{"compound": "Mg2Rh", "space_group": "I4/mcm, No. 140", "system": "Ag at the Mg position (Ag_Mg), sublattice concentration 1/16", "method": "optB88-vdW", "density of states within about 0.4 eV of the Fermi energy [states/eV per atom]": 0.445}
{"compound": "SrZn", "space_group": "Pnma, No. 62", "system": "neutral C in an interstitial position (C_i), in the strontium-rich limit, using a cell of 32 atoms", "method": "PET-OMAD-S (machine-learned potential)", "defect formation enthalpy ΔHf [eV]": 1.73}
{"compound": "VNbO4 (0 0 1) surface", "space_group": "P2/c, No. 13", "system": "slab thickness = 10.0 Å", "method": "DFT-LDA", "magnetic moment [μB per atom]": 0.33}
{"compound": "YMn2Ga4", "space_group": "I4/mmm, No. 139", "method": "PBEsol+DMFT", "largest long-lived d-shell local moment in the paramagnetic state [μB]": 2.822, "maximum short-time (τ = 0) d-shell moment [μB]": 3.194}
{"compound": "Mg2CdHgTe4 (11-20) surface", "space_group": "P3m1, No. 156", "system": "slab thickness = 11.4 Å", "method": "SOGGA", "remark": "doubtful: it includes the strain energy of another functional's geometry", "γ_surf [J/m^2]": 0.26}
{"compound": "Pt2Al3", "space_group": "P-3m1, No. 164", "system": "Na at the Al position (Na_Al) (6-fold site), sublattice concentration 1/18", "method": "AM05", "density of states within about 0.4 eV of the Fermi energy [states/eV per atom]": 0.217}
{"compound": "BaIn2As2", "space_group": "P2/m", "system": "Ge substituting for As (site 2 of 4), 1 in 16", "method": "rev-vdW-DF2", "remark": "doubtful: it includes the strain energy of another functional's geometry", "substitution energy [eV]": 1.07}
{"compound": "Mn3Al10", "space_group": "P63/mmc, No. 194", "method": "PBEsol+DMFT", "largest long-lived d-shell local moment in the paramagnetic state [μB]": 0.984, "maximum short-time (τ = 0) d-shell moment [μB]": 2.143}
{"compound": "BaRhTeO6 (11-20) surface", "space_group": "P312, No. 149", "system": "slab thickness = 5.2 Å", "method": "r²SCAN", "ionization potential [eV]": 5.73}
{"compound": "ZrTiN", "space_group": "Pmmn", "system": "C substituting for N, 1 in 8", "method": "MS-B86bl", "remark": "doubtful: it includes the strain energy of another functional's geometry", "substitution energy [eV]": 1.40}
{"compound": "zinc-blende ZnO", "system": "Ag at the Zn position (Ag_Zn), sublattice concentration 1/16", "method": "r2SCAN+rVV10", "total magnetization of the cell [μB]": 1, "maximum atom-resolved spin moment [μB]": 0.238}
{"compound": "ScNi2Sb (10-10) surface", "space_group": "P63/mmc, No. 194", "system": "slab thickness = 10.9 Å", "method": "HSE", "remark": "doubtful: it includes the strain energy of another functional's geometry", "γ_surf [J/m^2]": 1.81}
{"compound": "Ca2ZnGa4Al3", "space_group": "C222", "system": "Au substituting for Ga (site 2 of 3), 1 in 12", "method": "SG4", "density of states within about 0.4 eV of the Fermi energy [states/eV per atom]": 0.235}
{"compound": "HfZr2TaSe8", "space_group": "P2/m, No. 10", "system": "neutral Hf-on-Zr antisite (Hf_Zr) (site 2 of 2), 24 atoms per supercell", "method": "rVV10", "mean outward displacement of first-shell atoms from the defect site [angstrom]": -0.017, "displacement d_max of the most displaced host atom [angstrom]": 0.017}
{"compound": "Zr3S3Se2Te", "space_group": "P3m1, No. 156", "system": "Sb at the Zr position (Sb_Zr) (next to 6 S), sublattice concentration 1/12", "method": "TM", "remark": "doubtful: it includes the strain energy of another functional's geometry", "substitution energy [eV]": 4.15}
{"compound": "NiSn3", "space_group": "P63/m", "method": "GGA-PBEsol", "enthalpy of formation [eV per atom]": -0.11}